formula  symmetry  case  theory  remark  result
trigonal niobium tungsten selenide (NbWSe4)  P-3m1  -  r2SCAN+D3(BJ)  -  density of states N(E) averaged over approximately EF ± 0.4 eV 0.378 states/eV per atom
WMo2VS8  P3m1  -  PBE+D3(BJ)  -  density of states N(E) averaged over approximately EF ± 0.4 eV 0.156 states/eV per atom; spin polarisation near the Fermi level -22.01 %; max. atomic spin moment ms 0.697 μ_B
trigonal O9RuSr3TiZr  P3m1  -1.6% axial strain in the [0001] direction  DFT-r2SCAN  -  density of states N(E) averaged over approximately EF ± 0.4 eV 0.158 states/eV per atom; spin polarisation near the Fermi level -99.11 %; max. atomic spin moment ms 1.111 μ_B
tetragonal Ti-Co compound Ti5Co11  P4mm  +0.8% isotropic strain within the (100) plane  DFT-PBEsol  -  density of states N(E) averaged over approximately EF ± 0.4 eV 1.153 states/eV per atom; spin polarisation near the Fermi level -33.18 %; max. atomic spin moment ms 1.110 μ_B; total energy per atom referenced to zero strain 0.803 meV/atom; average in-plane stress (tensile positive) 1.698 GPa
Co3PtPd8Ni4  R3m  -  DFT-r2SCAN  -  density of states N(E) averaged over approximately EF ± 0.4 eV 1.004 states/eV per atom; spin polarisation near the Fermi level -56.79 %; max. atomic spin moment ms 2.186 μ_B
hexagonal zirconium(III) nitride  P-6m2  -  DFT-PBE  -  density of states N(E) averaged over approximately EF ± 0.4 eV 0.600 states/eV per atom
monoclinic tungsten molybdenum oxide (WMoO5)  C2/m  86% unlike-species pairs, C2/m ordering  DFT-PBE  -  density of states N(E) averaged over approximately EF ± 0.4 eV 0.346 states/eV per atom; spin polarisation near the Fermi level 4.97 %; max. atomic spin moment ms 0.610 μ_B
orthorhombic hafnium vanadium oxide (HfVO4)  Pmn21  -  DFT-PBE  -  density of states N(E) averaged over approximately EF ± 0.4 eV 0.388 states/eV per atom
HfTiMo2Si8  Pm  -1.6% biaxial strain in the (100) plane  DFT-PBEsol  -  density of states N(E) averaged over approximately EF ± 0.4 eV 0.409 states/eV per atom; total energy per atom referenced to zero strain 5.565 meV/atom; average in-plane stress (tensile positive) -3.814 GPa
cubic nickel zinc oxide (Ni3ZnO4)  Pm-3n  -  PBE+rVV10L  -  density of states N(E) averaged over approximately EF ± 0.4 eV 0.357 states/eV per atom
δ3-molybdenum mononitride  -  -  DFT (LDA)  -  density of states N(E) averaged over approximately EF ± 0.4 eV 0.388 states/eV per atom
hexagonal tantalum aluminum carbide (Ta4AlC3)  P63/mmc  -1.2% isotropic strain within the (0001) plane  r2SCAN+SOC  -  density of states N(E) averaged over approximately EF ± 0.4 eV 0.296 states/eV per atom
monoclinic Ag-Bi compound AgBi2  P21/c  fixed AgSb2 cell  DFT-PBE  -  density of states N(E) averaged over approximately EF ± 0.4 eV 0.416 states/eV per atom
trigonal tantalum molybdenum nitride (TaMo7N8)  P3m1  -  DFT-r2SCAN  -  density of states N(E) averaged over approximately EF ± 0.4 eV 0.408 states/eV per atom
trigonal titanium vanadium sulfide (TiVS4)  P-3m1  -  DFT-r2SCAN  -  density of states N(E) averaged over approximately EF ± 0.4 eV 0.330 states/eV per atom; spin polarisation near the Fermi level 52.01 %; max. atomic spin moment ms 1.102 μ_B
monoclinic tantalum tungsten titanium carbide (Ta4WTi2C7)  Cm  -1.6% isotropic strain within the (001) plane  LAK  doubtful: the average over energy may be far from the value at the Fermi level itself, and can even change the other way  density of states N(E) averaged over approximately EF ± 0.4 eV 0.288 states/eV per atom
monoclinic tantalum niobium nitride (TaNbN2)  Pm  -1% isotropic strain within the (001) plane  DFT-PBE  -  density of states N(E) averaged over approximately EF ± 0.4 eV 0.094 states/eV per atom; total energy per atom referenced to zero strain 5.241 meV/atom; average in-plane stress (tensile positive) -7.585 GPa
trigonal indium gold antimonide (InAu2Sb3)  P3m1  -  DFT-r2SCAN  -  density of states N(E) averaged over approximately EF ± 0.4 eV 0.392 states/eV per atom
HfW3C2  P63/mmc  +2% biaxial strain in the (0001) plane  DFT-PBEsol  -  density of states N(E) averaged over approximately EF ± 0.4 eV 0.767 states/eV per atom; total energy per atom referenced to zero strain 13.28 meV/atom; average in-plane stress (tensile positive) 7.652 GPa
hexagonal hafnium tantalum aluminum carbide (HfTaAlC)  P-6m2  -  DFT-r2SCAN  -  density of states N(E) averaged over approximately EF ± 0.4 eV 0.283 states/eV per atom
trigonal Co5Ge3Ni3Si  P3m1  -  DFT-PBEsol  -  density of states N(E) averaged over approximately EF ± 0.4 eV 0.837 states/eV per atom; spin polarisation near the Fermi level -9.70 %; max. atomic spin moment ms 0.416 μ_B
orthorhombic nickel monogermanide  Pnma  -  PW91  -  density of states N(E) averaged over approximately EF ± 0.4 eV 0.343 states/eV per atom
hexagonal zirconium tungsten silicide (Zr3W2Si3)  P63/mcm  -  DFT-PBE  -  density of states N(E) averaged over approximately EF ± 0.4 eV 0.546 states/eV per atom
HfZrNb2O8  Pmm2  -  DFT-PBE  doubtful: the average over energy may be far from the value at the Fermi level itself, and can even change the other way  density of states N(E) averaged over approximately EF ± 0.4 eV 0.486 states/eV per atom
Hf2NbTi3C6  C2/m  -2.4% biaxial strain in the (001) plane  WC  -  density of states N(E) averaged over approximately EF ± 0.4 eV 0.213 states/eV per atom
tetragonal S10SbTa3  P4mm  -  DFT (LDA)  -  density of states N(E) averaged over approximately EF ± 0.4 eV 0.288 states/eV per atom
HfZrTi2Ge2Si6  C2  -  AM05  -  density of states N(E) averaged over approximately EF ± 0.4 eV 0.361 states/eV per atom
Ta2Si4C3Ge3  P3m1  -  rSCAN  -  density of states N(E) averaged over approximately EF ± 0.4 eV 0.307 states/eV per atom
monoclinic cobalt nickel silicide (Co3Ni2Si10)  C2/m  -2% axial strain in the [001] direction  DFT-r2SCAN  -  density of states N(E) averaged over approximately EF ± 0.4 eV 0.194 states/eV per atom; total energy per atom referenced to zero strain 5.095 meV/atom; uniaxial stress σ (positive in tension) -6.416 GPa
ZnNi2O4  Fd-3m  -  WC  -  density of states N(E) averaged over approximately EF ± 0.4 eV 0.527 states/eV per atom; spin polarisation near the Fermi level 86.29 %; max. atomic spin moment ms 0.793 μ_B
orthorhombic Ba4GeIn2Mg2Si3  Fmm2  -  DFT-PBEsol  -  density of states N(E) averaged over approximately EF ± 0.4 eV 0.487 states/eV per atom
rhombohedral Zr-Ti-Zn compound Zr3TiZn8  R3m  +2.25% axial strain in the [0001] direction  DFT (LDA)  -  density of states N(E) averaged over approximately EF ± 0.4 eV 1.016 states/eV per atom